DFT results

| Compound | Space group | Method | Absorption cross section per unit volume of a small sphere in water from 400 to 700 nm [μm²/μm³] | Absorption cross section per unit volume of a small sphere in water from 700 to 1350 nm [μm²/μm³] |
|---|---|---|---|---|
| Mg$_{4}$PdPtSi$_{2}$ | P-6m2, hexagonal | r2SCAN meta-GGA | 14 | 6.0 |
| CaLa$_{2}$ZrAs$_{4}$ | P2/m, monoclinic | r2SCAN+rVV10 | 13 | 5.2 |
| Sc$_{2}$PdAl | P4/mmm, tetragonal | r2SCAN meta-GGA | 21 | 7.3 |
| La2Ag7Al3 | P2/m | r2SCAN meta-GGA | 26 | 5.7 |
| SrRhCu | Imma, orthorhombic | r2SCAN meta-GGA | 20 | 4.5 |
| Ca$_{3}$Pd$_{8}$Zn | R3m, rhombohedral | r2SCAN meta-GGA | 21 | 4.5 |
| Pd$_{3}$AuSn | Cmcm, orthorhombic | r2SCAN meta-GGA | 21 | 5.1 |
| La$_{2}$PdPt$_{3}$P$_{4}$ | P-4m2, tetragonal | r2SCAN meta-GGA | 15 | 7.6 |
| La2CuAl | Imm2 | r2SCAN meta-GGA | 16 | 4.7 |
| TaNbSi2Sb2 | P4mm | r2SCAN meta-GGA | 6.1 | 2.8 |
| PdSbS | Pca2$_{1}$, orthorhombic | r2SCAN meta-GGA | 14 | 6.1 |
| Ga$_{7}$Al$_{5}$ | C2/m, monoclinic | r2SCAN meta-GGA | 1.4 | 0.37 |